DFT results

Task: estimate the r2SCAN result for Ga$_4$Au$_4$Y$_3$ in Immm.
Answer: interband contribution to ε$_2$ at 0.5 eV 69, interband contribution to ε$_2$ at 0.75 eV 52, interband contribution to ε$_2$ at 1 eV 30, interband contribution to ε$_2$ at 1.25 eV 21, interband contribution to ε$_2$ at 1.5 eV 21 and interband contribution to ε$_2$ at 2 eV 12

Q: What does r2SCAN+rVV10 give for Sr$_3$Sb$_2$O in Cmcm?
A: The interband contribution to ε$_2$ at 3 eV is 4.1 and the interband contribution to ε$_2$ at 5 eV is 6.9.

Task: estimate the r2SCAN result for W$_3$Nb$_5$ in P4/mmm.
Answer: interband contribution to ε$_2$ at 3 eV 20 and interband contribution to ε$_2$ at 5 eV 26

Task: estimate the r2SCAN result for Sc$_5$SiO$_5$ in C2/m.
Answer: interband contribution to ε$_2$ at 3 eV 6.3 and interband contribution to ε$_2$ at 5 eV 3.5